Simulation summary

ScRh3B (space group Pm-3m, No. 221), Rh_i[0], 35-atom cell, chemical potentials of the pure elements by PET-OMat-S (machine-learned potential) => ΔE_f 3.45 eV
W3CoB3 (space group Cmcm, No. 63), B_i[0], 42-atom cell, chemical potentials of the pure elements by BEEF-vdW (remark: doubtful: it includes the strain energy of another functional's geometry) => ΔE_f 4.04 eV